First-principles data

* B diffusion along the Σ11 (332)[1-10] symmetric tilt grain boundary in bcc W: DFT (PBEsol) (remark: the same calculation in r2SCAN missed its lab check) ΔE$_{seg}$ (reference: most stable solute site in bulk W, negative = segregation favored) -2.93 eV